First-principles data

r²SCAN run on Si (Fd-3m, No. 227), Sb dopant at an Si lattice site, 1/2⟨110⟩{001} Lomer edge dislocation,, Burgers vector 1/2⟨110⟩, line along ⟨110⟩, glide plane (001), core structure: 5/7 ring, one defect per 15.4 Å of line (remark: not checked against measurements; the crystal between the cell's cores is strongly sheared) finished: charge transition level ε(+1/0) at the dislocation core, relative to the bulk VBM = 0.47 eV